Computed values

formula & symmetry & system & method & remark & result \\
\hline
diamond(100) slab with O surface coverage of 23.7 atoms per square nanometre, built from the bare (2×1) surface with symmetric dimers & - & reaction 1/2 O2(g) → O(surface), 1.01 nm² cell & HSE06//r2SCAN+rVV10 & r2SCAN+rVV10 missed its lab check on metals; a rebuilt layer, which a real surface needn't reach; r2SCAN+rVV10's magnetism here may be an artefact & mean reaction energy between zero coverage and this coverage -2.45 eV; avg. reaction energy, initial coverage 15.8 nm⁻², final coverage as stated -1.63 eV \\
H interstitial in low-density amorphous InGaZnO$_{4}$ (5.24 g/cm³) & - & 168-atom sample no. 1 & HISS + transition-state theory with r2SCAN prefactors & a learned potential made the glass; the activation energy is too high, to judge by measurements & activation energy of the defect diffusion coefficient, charge +1, 100–400 °C 1.26 eV; log10 of the frequency factor D$_{0}$ for diffusion in cm²/s, charge +1, 100–400 °C -0.3 \\
polar orthorhombic (Pca21) ZrO$_{2}$ with Al on 3.12% of the cation sites and F on 1.56% of the anion sites & - & stress-free, one quasi-random Zr31AlO63F cell, uniform polarization reversal with the polar and spacer layers swapping roles & HSE06 on r2SCAN+rVV10 geometries & not checked against measurements; the band's highest image may be no saddle; may be too low, as this method's own top may lie elsewhere; another path to the same state is lower & polarization switching barrier 33.0 meV per formula unit \\
tetragonal Hf$_{0.5}$Zr$_{0.5}$O$_{2}$ (P42/nmc) doped with nitrogen on 9.38% of the anion sites, charge-balanced by oxygen vacancies on 4.69% of the O sites & - & stress-free, one quasi-random Hf16Zr16O55N6 cell & r2SCAN+rVV10 & - & average dynamical charge of Hf, Born (transverse) 5.24 e; average dynamical charge of Zr, Born (transverse) 5.34 e; average dynamical charge of N, Born (transverse) -3.35 e; average dynamical charge of O, Born (transverse) -2.71 e \\
TS2 of the aqueous GaCl$_{2}$(H$_{2}$O)-SbH$_{2}$ + H2O reaction (Ga–Sb cleavage, cluster model of GaSb) & - & 3 further explicit waters, in pure water, hydrolysis; at this point: Ga-Sb breaks & ωB97M-V/SMD//B3LYP-D4 & - & Wiberg bond index (WBI) for the Ga-Sb bond to the departing group 0.44; IAO charge on the central Ga atom 0.92 e; IAO charge on the leaving Sb 0.53 e \\
HBr-modified α-Al$_{2}$O$_{3}$(0001) (2.9 molecules/nm² adsorbed on the bare surface) & - & 1.37 nm² cell & r2SCAN+rVV10 & from a provisional projection & average O-Al back-bond ICOHP before surface modification (bonds that stay intact, surface O that receives 1 added H) -5.83 eV; avg. ICOHP (O–Al back bonds, intact), after modification, surface O bound to 1 added H -4.01 eV \\
the reaction NH3* + I* → NH2* + HI* on Ni-terminated δ-Ni2Si(100) (axes b < a < c) & - & - & harmonic transition-state theory on r2SCAN+rVV10//rev-vdW-DF2 & the same calculation in rev-vdW-DF2 missed its lab check on barriers & log10 of the forward rate coefficient in s⁻¹ per surface site at 200 °C, for unit coverages of the reactants -8.0; log10 of the forward rate coefficient in s⁻¹ per surface site at 300 °C, for unit coverages of the reactants -4.5; log10 of the forward rate coefficient in s⁻¹ per surface site at 400 °C, for unit coverages of the reactants -2.0; log10 k$_{b}$ (s⁻¹ per site, unit coverages) at 300 °C 9.7 \\
wurtzite AlN & P63mc & interstitial W & DD-RSH-CAM & a lower state may be missing; spin-orbit coupling matters here, and is left out; less sure for a partly filled d or f shell; this method missed its lab check & trap level E$_{t}$ − E$_{v}$ (2+/3+) 2.79 eV; trap depth E$_{c}$ − E$_{t}$ (2+/3+) 3.61 eV; trap level E$_{t}$ − E$_{v}$ (1+/2+) 3.58 eV; trap depth E$_{c}$ − E$_{t}$ (1+/2+) 2.82 eV; trap level E$_{t}$ − E$_{v}$ (0/1+) 4.53 eV; trap depth E$_{c}$ − E$_{t}$ (0/1+) 1.87 eV \\
zinc-blende InP & F$\bar{4}$3m, no. 216 & Ti atom occupying an In lattice site, charge +1 & PBEsol (partly with r2SCAN force constants) + T-matrix & not checked against measurements; the defect's scattering is probably a little low; a weak resonance can come from the cell's size & phonon-scattering resonance frequency f$_{res}$ 2.8 THz \\
a-In–Ga–Zn–O with cation ratio In:Ga:Zn = 3:2:1 & - & Ga atom (bonded to 4 O; 3.38 Å from the defect) at interstitial H (charge +1; as a hydroxyl; nearest metals In at 2.5 Å, In at 2.7 Å, In at 2.7 Å, In at 2.9 Å and Ga at 2.9 Å) & r2SCAN & not checked against measurements; a learned potential made the glass; without the cell's charged background, about 0.2 eV higher per unit of positive charge; with the core hole its sign may differ & initial-state chemical shift of the Ga 1s binding energy from its mean in the defect-free film 0.09 eV; initial-state Ga 1s core-level binding energy shift relative to the same atom in the defect-free structure 0.04 eV \\
Si(100)-(2×1), with one H on each dimer atom & - & etch step (*Si)2(*SiH)SiH + H2O(g) + NH3(g) → (*Si)2(*SiH)Si(OH) + H2(g) + NH3(g) (H2O replacing H, with NH3 as the proton's relay), 1.18 nm² cell & r2SCAN+rVV10 & this method missed its lab check on barriers; the saddle may be that of another motion & E(TS) − E(adsorbed state) 0.66 eV; transition state energy with respect to the separated reactants -0.03 eV; activation energy of the reverse reaction, measured from the adsorbed products 0.95 eV; max_(i<j) (E$_{j}$ − E$_{i}$) along the reaction path, including desorption 0.66 eV \\
amorphous SiO2 between TiN(001) electrodes with 1.7 more O per nm² & - & model's 9 Ti atoms bonded to five N in the electrode in a stack & PBEsol on r2SCAN geometries & atoms' shifts narrowly missed their lab check; one small model of the interface & mean initial-state Ti 2p CLS relative to the average BE in the electrode interior 0.09 eV; Ti 2p ΔBE (initial state, min) vs. the electrode-interior average -0.20 eV; upper end of the range of initial-state Ti 2p XPS shifts relative to the mean line within the electrode 0.20 eV \\
orthorhombic (Pca2_1) HfO$_{2}$(111) ferroelectric capacitor with N-terminated MoN(0001) electrodes at zero bias & - & 6 cation planes thick, NiAs-type MoN strained to fit the film, abrupt single-domain model, polarization counted from cubic fluorite & PBEsol on r2SCAN+rVV10 geometries & the same calculation in r2SCAN+rVV10 missed its lab check; the electrode is strained by up to 5.9%; an electrode reconstructed; includes any change in the interface's bonding & electron barrier with polarization pointing away from the electrode minus that with it pointing toward the electrode 0.19 eV \\
alpha-quartz SiO$_{2}$ & - & complex formed by a P atom occupying a Si lattice site and a vacancy on the Si sublattice, charge -3, atom: Si with 5 O at 1.63 to 1.83 Å, 1.8 Å from the defect & HSE06 ΔSCF on r2SCAN geometries & such values missed their lab check; an unsure alignment; the frozen core may make Si's shifts 10 to 20% too large & Si 2p XPS chemical shift relative to the defect-free host -2.19 eV \\
monoclinic HfO2 & P21/c & Ni on Hf's site, net spin 2 μB at charge 0 and 1 μB at charge -1 & HISS + one-dimensional multiphonon theory with HSE06 coupling & the spin is unsure; a lower electronic state was found; the host also self-traps holes; from an extrapolated curve; near or past the s-wave limit, so it only shows fast capture; such values missed their lab check badly, and real capture can be far faster & hole capture cross section by direct multiphonon emission at 300 K for the defect in charge state -1 4.1e-13 cm² \\
porous carbon-doped oxide (SiCOH) with a methyl-to-silicon ratio of 2:3 (Si$_{27}$C$_{18}$O$_{45}$H$_{54}$ supercell) & - & one Xe atom, at one cell's bottleneck, centred 2.39 Å from the nearest atom of the undisturbed glass, closest contact Xe to H 3.01 Å, at the transition state & r2SCAN+rVV10 & the glass is a bond-switching model; the gas only turns or shifts at the saddle; one of the path's saddles is unconfirmed, so the barrier may be too low; the top is approximate, as no saddle converged & Bader atomic charge Q(Xe) 0.02 e; largest shift in position of a host atom 1.00 Å; host strain energy 0.13 eV \\
IrAl & Pm$\bar{3}$m, no. 221 & unsupported (110) film with a thickness of 1.06 nm, made, 5 atomic layers, 300 K, current along [1-10] & RPBE on rescaled r2SCAN geometries & not checked against measurements & ballistic conductance per unit width at E − E$_{F}$ = -0.2 eV 7.26 G₀/nm; ballistic conductance per unit width at E − E$_{F}$ = -0.1 eV 7.19 G₀/nm; ballistic conductance per unit width at E − E$_{F}$ = +0.1 eV 6.77 G₀/nm; ballistic conductance per unit width at E − E$_{F}$ = +0.2 eV 6.12 G₀/nm \\
substitutional N on the O site in amorphous In-Zn-O (In:Zn = 1:2) & - & at an O site originally bonded to Zn at 1.92 Å, Zn at 1.99 Å, Zn at 2.08 Å, In at 2.10 Å, Fermi level at the conduction band minimum, against ½N2 and ½O2 & r2SCAN & a learned potential made the glass; not checked against measurements, and a related check on crystals missed; a single hole may be bound too weakly; one site in one model & formation energy in charge state 0 4.49 eV \\
(111) facet of MgO, hydroxylated to 13.1 bridging OH per nm² & - & surface O atom (bonded to H and 3 Mg; level with the surface's top heavy atom; one of 12 alike) & r2SCAN ΔSCF on r2SCAN+rVV10 geometries & - & O 1s binding energy (referenced to the vacuum level, calibrated to one measured line) 534.41 eV; O 1s binding energy shift relative to the substrate peak 2.18 eV; initial-state O 1s chemical shift referenced to the substrate signal 1.09 eV; final-state relaxation term in BE(O 1s) − BE(substrate O 1s) 1.09 eV \\
amorphous In-Ga-Zn oxide (In:Ga:Zn = 1:3:6) & - & Zn atom (neighbours O at 1.92, 1.98, 2.15, 2.22 and 2.30 Å; nearest metal Ga at 2.80 Å; 3.67 Å from the defect) at interstitial H (charge +1; as a hydroxyl; nearest metals Zn at 2.4 Å, Ga at 2.4 Å, Ga at 2.5 Å, Ga at 2.5 Å and Zn at 2.6 Å) & HSE06 ΔSCF on r2SCAN geometries & not checked against measurements; a learned potential made the glass; includes a lasting rearrangement of the glass; without the cell's charged background, about 0.2 eV higher per unit of positive charge & Zn 2p chemical shift in binding energy, referenced to the average of all Zn sites in the defect-free film -0.24 eV \\
surface reaction MoF$_{5}$(ads) + BH$_{2}$(ads) → MoF$_{4}$(ads) + BH$_{2}$F(ads) on Mo(110) & - & - & r2SCAN+rVV10//rev-vdW-DF2 & the same calculation in rev-vdW-DF2 missed its lab check; the saddle is only one stage's, and another may be higher; DFT didn't follow the whole path & activation energy relative to the separately adsorbed reactants 0.83 eV \\
gaseous [(LiCl)2]⁺ & - & doublet, cation of: lithium chloride dimer & ωB97X-D3(BJ) & - & Hirshfeld partial charge on each lithium atom 0.60 e; Hirshfeld partial charge on each chlorine atom -0.10 e; integrated spin density on each Li atom (Hirshfeld partitioning) 0.01; integrated spin density on each Cl atom (Hirshfeld partitioning) 0.49 \\
single Ag-for-Ir substitution in the uppermost atomic plane of Ir(111) & - & - & RPBE on rescaled rev-vdW-DF2 geometries & the same calculation in rev-vdW-DF2 missed its lab check on pure metals & formation energy of substitutional Ag on the Ir site (referenced to the elemental solids) 0.20 eV; impurity segregation energy, E(this site) − E(same site type 4.4 Å deep) -1.42 eV \\
monoclinic (P21/c) Hf0.5Zr0.5O2 with Te on 3.12% of the cation sites & - & stress-free, one quasi-random Zr16Hf15TeO64 cell & r2SCAN+rVV10 & - & average dynamical charge of Te, Born (transverse) 5.46 e; average dynamical charge of Hf, Born (transverse) 5.19 e; average dynamical charge of Zr, Born (transverse) 5.28 e; average dynamical charge of O, Born (transverse) -2.62 e \\